| Formula | Space group | Method | Result |
|---|---|---|---|
| Sn₂Ga₂Ca₃ | Immm | r2SCAN | mean Bader charge (Ca) 1.38 e; mean Bader charge (Ga) -0.70 e; mean Bader charge (Sn) -1.37 e |
| Ni₃Zr₂P₃ | Pnma | r2SCAN | electrons per atom (filled shells, Zr 4d) 3.2; band centre from the Fermi level (filled shells, Zr 4d) -3.30 eV; electrons per atom (filled shells, Ni 3d) 8.9; band centre from the Fermi level (filled shells, Ni 3d) -2.57 eV; electrons per atom (filled shells, P 3p) 3.8; band centre from the Fermi level (filled shells, P 3p) -4.83 eV |
| NaScC₂N₄ | Pbcn | r2SCAN | mean Bader basin volume (Na) 8.6 Å³; mean Bader basin volume (Sc) 8.9 Å³; mean Bader basin volume (C) 6.7 Å³; mean Bader basin volume (N) 17.6 Å³ |
| RhFeNb₆ | I4/mmm | r2SCAN | theoretical band gap 0.00 eV |
| MgCdGa4S8 | P-4 | r2SCAN | electron mass (in the ab plane) 0.26 m_e; electron mass (along c) 0.30 m_e |
| Be₂NaRb₃H₈ | P-3m1 | r2SCAN | energy of formation -0.34 eV/atom |
| NiLuGe₃ | Cmmm | r2SCAN | density 8.66 g/cm³ |
| AgLaP₄O₁₂ | P2₁/c | r2SCAN | hole mass (along c) 43 m_e |
| V₄MnNiO₁₂ | C2 | r²SCAN+U | shear modulus 32.1 GPa; Young's modulus 82.1 GPa; Poisson ratio 0.28; density 3.47 g/cm³; hydrostatic bulk modulus 61.6 GPa; universal anisotropy index 0.32 |
| MoScCa₂O₆ | P2₁/c | r²SCAN+U | theoretical least direct gap slope with log volume 1.57 eV; log moment slope with log volume 0.37; hydrostatic bulk modulus 164 GPa |
| BaAgAu4Sn2 | R-3m | r2SCAN | mean Bader basin volume (Ba) 27.5 Å³; mean Bader basin volume (Ag) 15.8 Å³; mean Bader basin volume (Au) 25.4 Å³; mean Bader basin volume (Sn) 22.2 Å³ |
| AgRbCsP | P2₁/m | r²SCAN+rVV10 | distance to the next valence band 0.38 eV |